InGaAl₂N₄ (space group Amm2) by HLE17 → theoretical band gap 2.11 eV
CrC (space group Cmcm) by r2SCAN → theoretical band gap 0.00 eV